| compound | symmetry | functional | mean separation ⟨d⟩ between ruthenium and its 16 closest neighbors [Å] |
|---|---|---|---|
| Co4RuWSi4 | No. 65 | r2SCAN | 2.883 |